Calculated properties

RhCl3 on Al/Rh-terminated RhAl(110); RPBE//rev-vdW-DF2 (remark: the same calculation in rev-vdW-DF2 missed its lab check; some starts fell apart, so it may be short-lived); E_ads (negative if bound) -3.01 eV; formation energy with Rh(s), HCl(g) and H2(g) as reference states -0.79 eV